1. MFM capacitor at V = 0 (film: Pca21 Hf0.5Zr0.5O2 (001), both electrodes: Mo (110)), 8 cation planes thick, ordered alloy, bcc Mo strained to fit the film, single domain, polarization counted from cubic fluorite, with Si in place of all the outermost cations at its top interface: r2SCAN+rVV10 (remark: not checked against measurements; an interface reacted) difference in electron barrier height averaged over both contacts (upward minus downward polarisation) -0.35 eV
2. w-Al0.67Sc0.33N(0001) capacitor (Pt(111) electrodes, shorted, V = 0), 8 cation planes thick, ordered alloy with zigzag chains of the rarer cation, fcc Pt strained to fit the film, abrupt single-domain model, with 1 N removed and 1 O added for each outermost cation at its top interface: LDA on r2SCAN+rVV10 geometries (remark: not checked against measurements; a band edge is near the Fermi level in r2SCAN+rVV10, so carriers may spill into the film) difference in electron barrier height averaged over both contacts (upward minus downward polarisation) -1.15 eV